Calculated properties

| formula | method | remark | reaction energy (each species adsorbed separately) [eV] |
|---|---|---|---|
| *CH$_3$CHC(C)O + *O → *CH$_2$CHC(C)O + *OH on Mo(321) | rev-vdW-DF2 | not checked against measurements | 0.04 |